First-principles data

With RPBE ΔSCF on r²SCAN+rVV10 geometries, we obtain for a C atom (bonded to O and 2 C, and to Co of the surface) of intact adsorbed acetone on pristine Co(0001) (θ = 1.19 nm⁻²) (remark: not checked against measurements) a core-level C 1s binding-energy shift (relative to C bonded to O and 2 C in gaseous acetone, after adding the adsorbate-free surface's work function) of -3.67 eV. With r²SCAN ΔSCF on r²SCAN+rVV10 geometries, we obtain for a C atom (in C7H11HfN; bonded to H, 2 C and Hf; one of 5 alike) of the adsorbed product of the step O-Hf(C5H5)(NMe2)2* + H → O-Hf(C5H5)(NMe2)* + HNMe2 (earlier: HfCp(NMe2)3 binds at O-H and loses NMe2 as HNMe2) on α-cristobalite SiO2(101) with 4.9 single silanols per nm² (coverage 0.61 per nm²) (remark: not checked against measurements; the product may have lower forms) a C 1s CLS (zero at C attached to H, 2 C and Hf in gas-phase Hf(C5H5)(NMe2)3) of -0.29 eV. With HSE06 ΔSCF on r²SCAN+rVV10 geometries, we obtain for a C atom (in a molecule with no bond to the surface; bonded to 3 H and O; one of 3 alike) of intact adsorbed Si(nPr)(OMe)3 on β-Si$_3$N$_4$(0001) slab terminated by 6.0 NH$_2$ and 6.0 NH per square nanometer of surface (θ = 0.67 nm⁻²) (remark: not checked against measurements) a core-level C 1s binding-energy shift (relative to C bonded to 3 H and O in gaseous Si(nPr)(OMe)3, a mean over 3 such atoms) of -0.75 eV. With r²SCAN ΔSCF on r²SCAN+rVV10 geometries, we obtain for a C atom (in C8H21N2Si; bonded to N and 3 C; one of 2 alike) of reacted SiH2(NHtBu)2 (split into C8H21N2Si (on O) and H (on Mo)) on Mo(110), with half a layer of O in threefold hollows (2×1) (coverage 0.55 per nm²) (remark: not checked against measurements; other products may be lower) a core-level C 1s binding-energy shift (relative to C bonded to N and 3 C in gaseous SiH2(NHtBu)2, after adding the adsorbate-free surface's work function) of 0.02 eV, an initial-state part of the C 1s shift (relative to C bonded to N and 3 C in gaseous SiH2(NHtBu)2, after adding the adsorbate-free surface's work function) of 1.27 eV and a final-state (screening) part of the C 1s shift (relative to C bonded to N and 3 C in gaseous SiH2(NHtBu)2, after adding the adsorbate-free surface's work function) of -1.25 eV. Calculations on a C atom (bonded to 3 H and N; one of 3 alike) of gaseous trimethylamine (NMe3) (one molecule in free space) with all-electron r²SCAN ΔSCF on r²SCAN+rVV10 geometries yield a C 1s CLS relative to C coordinated to 4 H in an isolated CH$_4$ molecule of 0.42 eV. With PBEsol ΔSCF on r²SCAN+rVV10 geometries, we obtain for a C atom (in a molecule with no bond to the surface; bonded to 2 H and 2 C) of intact adsorbed EtCOOH on Si(100)(2×1) with 0.5 ML OH and 0.5 ML H paired on each dimer, with OH confined to one side of the row (θ = 0.85 nm⁻²) (remark: not checked against measurements; the surface is metastable, as it has a lower form; at best metastable, as a reacted form is lower) a core-level C 1s binding-energy shift (relative to C bonded to 2 H and 2 C in gaseous EtCOOH) of -1.27 eV. With HSE06 ΔSCF on r²SCAN+rVV10 geometries, we obtain for a C atom (in C4H14N2OZr; bonded to 3 H and N; one of 4 alike) of the adsorbed product of the step O-Zr(NMe2)3* + H2O → O-Zr(NMe2)2(OH)* + HNMe2 (earlier: Zr(NMe2)4 binds at O-H and loses NMe2 as HNMe2) on amorphous Ta$_2$O$_5$ surface at a coverage of 4.7 OH per nm² (θ = 0.79 nm⁻²) (remark: not checked against measurements; one small patch, and a learned potential made the glass; the surface is metastable, as it has a lower form; one NMe2 had taken a further hydrogen beforehand, which the equation doesn't show; the product may have lower forms) a carbon 1s core-level binding-energy shift relative to gas-phase TDMAZ C bonded to 3 H and N, averaged over 8 atoms of -0.27 eV. Calculations on the Be–F complex (Be$_\text{Si}$–F$_\text{i}$) in 4H-carborundum (4H polytype, charge -1, on the Si site with 4 C at 1.89 to 1.90 Å, atom: C with 1 F at 1.46 Å and 3 Si at 1.86 to 1.88 Å, 1.5 Å from the defect) with r²SCAN ΔSCF (remark: such values missed their lab check) yield a C 1s binding energy shift with respect to the corresponding site in the pristine bulk of 1.63 eV, a C 1s XPS chemical shift vs. the mean of all carbon sites in the defect-free crystal of 1.60 eV, an initial-state component of the carbon 1s XPS chemical shift, referenced to the same crystallographic site in the defect-free host of 1.39 eV and a screening contribution to the C 1s binding-energy shift with respect to the corresponding site in the pristine crystal of 0.24 eV. With RPBE ΔSCF on r²SCAN+rVV10 geometries, we obtain for a C atom (bonded to H and 3 F) of intact adsorbed CHF3 on distorted cubic TaN(100) without adsorbates (θ = 0.65 nm⁻²) (remark: not checked against measurements; the thin slab distorts; the surface is metastable, as it has a lower form; the slab is probably too thin, so it may be 0.4 eV off) a work-function-corrected C 1s binding-energy shift (φ of the adsorbate-free surface added) relative to C coordinated by H and 3 F in the free CHF$_3$ molecule of -2.89 eV. With PBEsol ΔSCF on r²SCAN+rVV10 geometries, we obtain for a C atom (bonded to 3 H and B; C-B 1.62 Å) of intact adsorbed BMe3 on bare, unpassivated (0001) surface of the α polymorph of Al$_2$O$_3$ (θ = 0.73 nm⁻²) (remark: not checked against measurements) a core-level C 1s binding-energy shift (relative to C bonded to 3 H and B in gaseous BMe3) of -1.40 eV. Calculations on a C atom (bonded to 3 H and C) of intact adsorbed acetic acid on amorphous HfO$_2$ bearing 6.7 fluorine atoms per square nanometer (θ = 0.84 nm⁻²) with r²SCAN ΔSCF on r²SCAN+rVV10 geometries (remark: not checked against measurements; one small patch, and a learned potential made the glass; the surface is metastable, as it has a lower form; at best metastable, as a reacted form is lower; a bond of the surface opens) yield a C 1s binding energy shift relative to C bonded to 3 H and C in gas-phase AcOH of 0.01 eV, an initial-state contribution to the C 1s core-level shift relative to C bonded to 3 H and C in gas-phase AcOH of 0.98 eV and a final-state contribution to the C 1s core-level shift relative to C bonded to 3 H and C in gas-phase AcOH of -0.97 eV. With r²SCAN ΔSCF on r²SCAN+rVV10 geometries, we obtain for a C atom (in C2H5; bonded to 2 H and C, and to Al of the surface) of the adsorbed product of the step ZnEt2 → ZnEt* + Et* on bare AlN(10-10) (coverage 1.08 per nm²) (remark: not checked against measurements; the product may have lower forms) a C 1s binding energy shift vs. C bonded to 3 H and C in gas-phase DEZ of -2.06 eV, an initial-state part of the C 1s shift (relative to C bonded to 3 H and C in gaseous ZnEt2) of -0.26 eV and a screening part of the C 1s XPS binding-energy shift relative to C bonded to 3 H and one C in gas-phase DEZ of -1.80 eV.